Simulation summary

Within HSE06 (relaxed in HSE06), interstitial molecular H2 in amorphous In-Ga-Zn-O with In:Ga:Zn of 5:1:3 (mean of sites neighboring voids, ε_F at the CBM, chemical potential set by H2 gas) (remark: a learned potential made the glass; not checked against measurements) is found to have a formation energy (charge 0, where H2 stays whole) of 0.33 eV.
tetragonal (P42/nmc) HfO2 with Er on 6.25% of the cation sites and compensating vacancies on 1.56% of the O sites (clamped to the polar phase's (111) plane at -2% biaxial strain, in its own lowest orientation, one quasi-random Hf30Er2O63 cell) was studied in r2SCAN meta-GGA (remark: the same calculation in r2SCAN+rVV10 missed its lab check; the tetragonal cell is distorted, and is tetragonal only on average), where its mean static permittivity (at fixed strain) equals 29.6, its static permittivity normal to the film (at fixed strain, with its fourfold axis at about 55° to the film's normal) equals 25.9, its lowest principal static permittivity (at fixed strain) equals 18.0, its middle principal static permittivity (at fixed strain) equals 30.1 and its highest principal static permittivity (at fixed strain) equals 40.7.
V_O in an W(110)/a-SiO2/W(110) stack with 1.8 extra O atoms per nm² (distance to the outermost electrode plane 6.0 Å, interface 2, in am-SiO2, coordination 2 Si, sheet density 8.8×10¹³ cm⁻²) was studied in LAK (remark: one site in one model; not checked against measurements), where its formation energy at the electrode's Fermi level (against O2 molecules) equals 5.45 eV, its scavenging energy to move this site's O into the electrode (negative if favourable) (between the electrode's inner atoms) equals 6.15 eV and its energy to move this site's O to the nearer interface (negative if favourable) equals 1.39 eV.
Within ωB97M-V//ωB97X-D3(BJ), the gas-phase protolysis Si(CH3)3(N(CH3)2) + HCOOH → Si(CH3)2(N(CH3)2)(OCHO) + CH4 is found to have a Eckart tunneling factor at the highest transition state (100 °C) of 2.3, a Eckart tunneling factor at the highest transition state (200 °C) of 1.6, a Eckart tunneling factor at the highest transition state (300 °C) of 1.4 and a Eckart tunneling factor at the highest transition state (400 °C) of 1.3.